DFT results

RPBE//rev-vdW-DF2 gives Mo(CH3C(CH2)(CH3)N)((CH3)3CN)(N(CH3)2)2 adsorbed on Mo/N-terminated β-Mo2N(001) (remark: the same calculation in rev-vdW-DF2 missed its lab check) a reaction energy to form it from solid molybdenum and gaseous CH4, NH3 and H2 of 12.43 eV. rev-vdW-DF2//r2SCAN+rVV10 predicts that the reaction O-H* + RuO4 → O-RuO3(OH)* at a full inhibitor layer of butanoic acid (bound by nPrCOOH + OH* → C4H7O2* + H2O; 3.4 per nm²), less one molecule per cell, on a-SiO2 with an OH site density of 4.1 sites/nm² (1.45 nm² surface unit cell) (remark: not checked against measurements; one patch of a glass that a learned potential made; the slab has a lower form) has an ETS relative to the separated reactants of 0.77 eV, a barrier height measured from the adsorbed state of 1.16 eV, a change in transition-state energy on inhibition, inhibited minus uninhibited, most favourable site on each surface of 0.06 eV and a final-state energy with products adsorbed, relative to reactants at infinite separation of 0.74 eV. vdW-DF2 gives C2H2 adsorbed on the bare (111) facet of Cu (molecular adsorbate, areal density 1.14 nm⁻²) (remark: the same calculation in r2SCAN+rVV10 missed its lab check) an adsorption energy E_ads (negative = exothermic) of -0.35 eV. RPBE//rev-vdW-DF2 gives the surface reaction NH3* + Br* → NH2* + HBr* on the Si-terminated (112) surface of tetragonal MoSi2 (remark: a lower minimum lies just before the saddle) an activation energy relative to the separately adsorbed reactants of 1.24 eV. r2SCAN+rVV10 predicts that a freestanding (110)-oriented rutile TiO2 (P42/mnm) film 4 cation layers thick (2 by 1 cell, each surface having taken up 2 HF for every 38 Å²) (remark: not checked against measurements) has a surface formation energy (mean of both faces, relative to the crystal and free HF at 0 K) of -0.3 J/m2 and a [E(slab + n HF) − E(bare slab) − n E(HF)]/n of -1.412 eV. LAK + Boltzmann transport with a constant mean free path predicts that MoPt2Si3 (space group Pmc21) (r2SCAN structure, axes a < c < b) (remark: the same calculation in r2SCAN missed its lab check; so anisotropic that a polycrystal's value can lie far from the mean) has an ordinary low-field Hall coefficient RH for B ∥ a at 295 K (negative for electrons) of -3.56 ×10⁻¹⁰ m³/C, a 295 K ordinary Hall coeff. (low field, B along b, − for electrons, + for holes) of 1.38 ×10⁻¹⁰ m³/C, a RH (ordinary, B → 0, B ∥ c, T = 295 K, negative if electron-like) of 1.41 ×10⁻¹⁰ m³/C and a directional mean of the ordinary Hall coefficient for ωcτ ≪ 1 at 295 K (RH < 0 for electrons) of -0.259 ×10⁻¹⁰ m³/C. ωB97X-D3(BJ) predicts that gaseous i-C3F7I⁻ (doublet, anion of: heptafluoro-2-iodopropane) has a ZPE of 1.004 eV. HSE06 on r2SCAN geometries gives ZnO (P63mc) at a doping level of 1.2×10²¹ cm⁻³ (2.78% substitution of Zn by Ti) (periodically doped with neutral impurities, r2SCAN cell parameters from before doping, excluding SOC) (remark: this method missed its lab check) a calculated shift in band-gap energy when the undoped host is given as many electrons, balanced by a uniform positive background charge of -0.243 eV, an optical bandgap increase of the undoped host with as many excess electrons in a homogeneous neutralizing background of 1.733 eV, an optical mass of the pristine host at the same free-electron density with compensating jellium of 0.514 m_e and a bare plasma energy of the jellium-doped host at the same electron density of 2.51 eV. PBEsol on HSE06 geometries predicts that an interstitial H atom adjacent to a vacant Zn site (H(i)–Vac(Zn)) in InGaZnO4 (space group No. 10) (Ga and Zn ordered in rows, charge 0, spin 1/2, about C1 symmetry, nucleus: Ga with 5 O at 1.87 to 2.11 Å, 1.89 Å from the atom with the most spin) (remark: this charge is never the stable one; the isotropic part lacks core polarization) has a ⁶⁹Ga isotropic hyperfine coupling of -80.1 MHz and an axial hyperfine coupling constant b of ⁶⁹Ga (with A∥ = a + 2b) of -0.63 MHz. r²SCAN predicts that Li2Rh3B2 (space group Pbam) (r2SCAN structure, axes c < a < b) has a ρ₀λ product along a (constant mean free path approximation) of 23.8 ×10⁻¹⁶ Ω m², a ρλ along the b axis at constant λ of 27.2 ×10⁻¹⁶ Ω m², a ρ₀λ product along c (constant mean free path approximation) of 18.1 ×10⁻¹⁶ Ω m² and a ratio λ/⟨σ⟩ of mean free path to direction-averaged conductivity (constant λ) of 22.4 ×10⁻¹⁶ Ω m². r²SCAN gives a Zn atom (bonded to 4 O at 1.95 to 2.04 Å) in amorphous oxide of Ga and Zn in the atomic ratio 1:5 (pristine, quenched model 1) (remark: such values missed their lab check; a learned potential made the glass) a ⁶⁷Zn NQCC (C_Q) of 14.8 MHz and an EFG asymmetry parameter η of 0.41. PBEsol on rescaled r2SCAN geometries gives a freestanding 2.41 nm (0001) film of WC (space group No. 187) (17 atomic layers, W-terminated on both sides, T = 300 K, transport along [1-100]) (remark: not checked against measurements) a width-normalized ballistic conductance of 10.9 G₀/nm, a ballistic electrical conductance divided by cross-section area of 0.352 ×10¹⁵ S/m², a (G_bal/A)/(G_bal/A)_bulk of 1.16 and a fraction of bulk conductivity at the same constant scattering time of 1.16. ωB97M-V/SMD//B3LYP-D4 predicts that the cleavage of the Ga–As bond by HBr in water for the GaCl2(H2O)-AsH2 cluster model of GaAs (via initial addition of the incoming ligand to the metal, 1 M etchant as a preformed complex, 3 added explicit waters) (remark: this method missed its lab check; the metal has fewer neighbors than in many solids, so may react far more easily than its film; the metal may hold too few waters; ωB97M-V's barriers on metals are below measured ones) has a Gibbs free energy barrier at 25 °C (largest rise from the reactants or any preceding minimum) of 47.2 kJ mol⁻¹ and a common logarithm of the transition-state theory (TST) rate per bond per second with 1 molar pre-associated etchant at 25 °C of 4.5. HSE predicts that a vacant Si site adjacent to a F-for-C substitution (VSi–FC) in 4H-SiC (4H polytype, charge 0, spin 1/2, on the hexagonal site of C and the quasi-cubic site of Si, about C1 symmetry, nucleus: C with 4 Si at 1.88 to 1.90 Å, 2.93 Å from the atom with the most spin) has a ¹³C isotropic hyperfine parameter a_iso of 14.8 MHz, a dipolar ¹³C hyperfine coupling constant T (A∥ = a_iso + 2T) of 5.70 MHz, a spin density integrated over the atom's Voronoi cell of 0.048 electrons, a local s-channel spin population (PAW-sphere projection) of 0.003 electrons and an atomic p spin population ρp (PAW sphere) of 0.030 electrons. r2SCAN-D4//ωB97X-D3(BJ) gives dissociative electron attachment to gas-phase Si(CF3)F2 producing SiF2⁻ and CF3 (remark: not checked against measurements) a thermochemical threshold Eth(0 K) of 1.07 eV. r2SCAN+rVV10 predicts that perovskite SrHfO3 ((110) film at 0% biaxial strain, space group P-1) (remark: not checked against measurements) has an oxygen character of the valence-band-edge states of 0.93, a Hf weight at the conduction band minimum (CBM) of 0.83, a Sr weight at the conduction band minimum (CBM) of 0.11 and an O weight at the conduction band minimum (CBM) of 0.06.